When interstitial C near the interface of nitrided SiO2 on the polar faces of 4H-SiC (0.6 Å into the amorphous SiO2 from interface 2, the C face, (000-1), of 4H-SiC against nitrided SiO2, bonded to 1 C + 3 Si at charge +2, bonded to 1 C + 2 Si at charge -4) is calculated with TASK (remark: one site in one model; includes a wider rearrangement of the stack; its rebonding leaves an atom further out short of a bond; the defect moves or rebonds away from this site; the same calculation in HSE06 missed its lab check), the effective correlation energy U (charge -1) is 0.07 eV.
When Ga_Ge-Bi_Ge in Ge (at the measured lattice, charge 0, atom: Ge with 1 Ga at 2.40 Å and 3 Ge at 2.44 Å, 2.4 Å from the defect) is calculated with HSE06 ΔSCF on r2SCAN geometries (remark: such values missed their lab check; one k-point can split like atoms by about 0.3 eV), the core-level Ge 2p binding-energy shift (relative to the perfect crystal) is -0.29 eV.
When aqueous [Cd(C2H4NO2)(OH)(H2O)4] (octahedral, singlet, ligand bound by 1 amine N; ligand, in any protonation state: glycinate) is calculated with ωB97M-V/SMD//B3LYP-D4 with no outer waters, the Wiberg bond order from Cd to the ligand's amine N is 0.18, the Wiberg bond order from Cd to hydroxide is 0.26 and the Wiberg bond order from Cd to water is 0.07.
When Te on O's site in bixbyite In2O3 in Ia-3 (charge +1, spin 1/2, about C1 symmetry, nucleus: O with 4 In at 2.17 to 2.26 Å, 3.51 Å from the atom with the most spin) is calculated with PBEsol on HSE06 geometries (remark: this charge is never the stable one), the isotropic ¹⁷O hyperfine coupling a is -32.6 MHz, the axial ¹⁷O hyperfine coupling b (A∥ = a + 2b) is -4.90 MHz, the quadrupole coupling eQVzz/h of ¹⁷O is 2.20 MHz and the net spin on the atom (in its Voronoi cell) is 0.039 electrons.